{"compound": "Sn4Cu2AuAg", "space_group": "P3m1", "system": "on the lattice of CoAuCu2Sn4", "method": "WC", "calculated band-gap energy [eV]": 0.0}